Calculated properties

Sn₂Si₅CGe₆ (#1), neutral missing germanium atom (VGe) (site 2 of 6), 28-atom supercell, elemental reference states by vdW-DF2 (remark: doubtful: it includes the strain energy of another functional's geometry) => E_form -0.18 eV
Ni₈Ge (#139), neutral missing nickel atom (VNi) (next to 2 Ge and 10 Ni), 27-site supercell by PBEsol (remark: doubtful) => net spin magnetisation per cell 6.682 Bohr magnetons
beta-GaS (P63/mmc), Re substituting for Ga, 1 in 16 by r2SCAN (remark: doubtful: the moment doesn't fit the electron count, so bands are partly filled on this k-mesh) => net spin magnetisation per cell 1.125 Bohr magnetons, largest atomic spin magnetic moment 0.817 Bohr magnetons
TaW₃S₅Te₃ (#6), neutral tantalum antisite on the tellurium site (TaTe) (site 2 of 3), 24-site supercell by HISS => DOS near EF (about ±0.4 eV) 0.120 states/eV per atom
Pt₂PdAl (#127), neutral missing palladium atom (VPd), 32-site supercell by PBEsol => DOS near EF (about ±0.4 eV) 0.588 states/eV per atom
V₅RuSi₂ (#115), germanium-on-silicon substitution (Ge_Si), substitution level 1/8 by MS1 (remark: doubtful: it includes the strain energy of another functional's geometry) => ΔE_sub 0.21 eV
Sc₈Bi₃AsTe₄ (#166), neutral bismuth antisite on the tellurium site (BiTe) (site 1 of 2), 32-site supercell by r2SCAN => mean outward relaxation of the nearest neighbours around the defect -0.060 Å, displacement d_max of the most displaced host atom 0.060 Å
Y₄ScSe₇ (#8), neutral missing yttrium atom (VY) (site 2 of 4), 36-site supercell by r2SCAN+D3(BJ)-ATM => DOS near EF (about ±0.4 eV) 0.005 states/eV per atom
Y₂MnNi₄P₃ (#115), rhenium-on-manganese substitution (ReMn), substitution level 1/4 by SevenNet-0 (machine-learned potential) => ΔE_sub 0.54 eV
Mg₆Pd₂AlGa (#25) by PET-MAD-S 1.6 (machine-learned potential) => modulus of rigidity (Hill average) 28.85 GPa, Hill-averaged Young's modulus 75.16 GPa, Γ-point frequency of the computational cell's topmost phonon branch 351.9 cm^-1, Voigt-Reuss-Hill Poisson ratio ν_VRH 0.303, longitudinal wave velocity of the polycrystalline aggregate 5.056 km/s, aggregate shear-wave velocity VS 2.689 km/s
CV₂(001) surface (#60), d_slab = 10.0 Å by r2SCAN => mean NN distance 1.981 Å, slab thickness between the outermost nuclei 8.447 Å, smallest interatomic separation 1.949 Å
Pt2Cu, (001) film, about 11 Å thick, with Pd for the outermost Pt by vdW-DF3-opt1 => DOS near EF (about ±0.2 eV) 1.247 states/eV per atom
TiWO₃(100) surface (#12), d_slab = 15.6 Å by HSE06 => DOS near EF (about ±0.2 eV) 0.229 states/eV per atom
La3Co2Ga3 (C2/m), (010) surface, 10.9 Å film by HSE06 => DOS near EF (about ±0.2 eV) 0.544 states/eV per atom
HgZn₄S₃Te₂ (#160) by PBEsol => modulus of rigidity (Hill average) 23.81 GPa, Hill-averaged Young's modulus 63.07 GPa, elastic tensor component C11 92.10 GPa, elastic tensor component C12 45.38 GPa, elastic tensor component C13 38.68 GPa, elastic tensor component C33 110.8 GPa
TiTaSb(001) surface (#139), d_slab = 7.1 Å by vdW-DF-cx => work function 3.36 eV
Fe₂Sn₁₃(001) surface (#2), d_slab = 15.7 Å by r2SCAN (remark: doubtful: it includes the strain energy of another functional's geometry) => surface energy γ 0.59 J/m^2
Ti₆CO₂ (#58), neutral missing titanium atom (VTi) (site 1 of 2), 36-atom supercell, elemental reference states by SevenNet-0 (machine-learned potential) => E_form 2.03 eV
MoCuAl4 (P4/mmm), Fe substituting for Cu, 1 in 4 by HSE06 => ΔE_sub 0.92 eV
K₂PuCl₆(001) surface (#12), d_slab = 12.0 Å by PBEsol (remark: doubtful: the cells may differ in a second way, such as a distortion that only some of them made, so their differences needn't come from the stated change) => EA 5.29 eV
Al₁₆P₁₀SiAs₅ (#1), intermediate pair by LDA (remark: doubtful: it includes the strain energy of another functional's geometry) => pair interaction energy E_int (negative values indicate attraction) -0.117 eV
CaRh2GaGe (I4mm), (100) surface, 6.2 Å film by MACE-MPA-0 (machine-learned potential) => surface energy γ 1.28 J/m^2
W₆Mo (#139) by PBEsol (remark: without LO-TO splitting) => highest phonon wavenumber at q = 0 (without LO–TO splitting) 241 cm^-1
Zn₃Mo₂O₉ (#11) by SOGGA11-X => calculated max. energy gap near EF 6.978 eV, calculated energy of the lowest unoccupied state relative to the highest occupied state 6.978 eV
Ag₂AlGaS₄ (#82) by PBEsol => mean high-frequency relative permittivity 6.722, direction-averaged n(0) 2.593
LaMn₂SiN (#63), iron-on-manganese substitution (FeMn), substitution level 1/12 by PBEsol (remark: not the ground state) => lattice parameter a 3.817 Å, lattice parameter b 10.63 Å, c lattice constant 6.910 Å, average nearest-neighbor distance at the doped site 1.794 Å, relative change in mean atomic volume -0.266 %
strontium orthostannate (#138), iridium-on-tin substitution (IrSn), substitution level 1/4 by r2SCAN => net spin magnetisation per cell 1 Bohr magnetons, largest atomic spin magnetic moment 0.541 Bohr magnetons
W₃S₇O₂ (#65) by PET-MAD-S 1.6 (machine-learned potential) (remark: doubtful: the cell and its end members may not have kept one structure) => energy of mixing ΔE_mix (reference states: WO₃ and WS₃, both in space group P6/mmm) 198.6 meV/atom
body-centered cubic molybdenum, rhodium substitutional (RhMo), substitution level 1/32 by r2SCAN+SOC => DOS near EF (about ±0.4 eV) 0.670 states/eV per atom
V₃Mo₂Ru (#123) by r2SCAN => DOS near EF (about ±0.2 eV) 0.652 states/eV per atom
CoPt₃, (111)-cut slab, around 11 Å in thickness by HSE06 => DOS near EF (about ±0.2 eV) 0.538 states/eV per atom, spin polarisation in the vicinity of the Fermi level -4.34 %, largest atomic spin magnetic moment 2.515 Bohr magnetons
barium gallate (#40), neutral missing gallium atom (VGa), 42-site supercell by r2SCAN => net spin magnetisation per cell 1 Bohr magnetons, largest atomic spin magnetic moment 0.524 Bohr magnetons